D022 VAl3(100) surface (film thickness 3.8 Å) was studied in r²SCAN, where its surface energy equals 2.10 J/m2.
Si7Ge (space group Cm) was studied in r²SCAN, where its density equals 2.740 g/cm³, its mean distance to the nearest neighbour equals 2.355 Å, its lattice constant a equals 14.37 Å, its lattice constant b equals 3.847 Å, its lattice constant c equals 6.662 Å and its β of the conventional cell equals 117.6 °.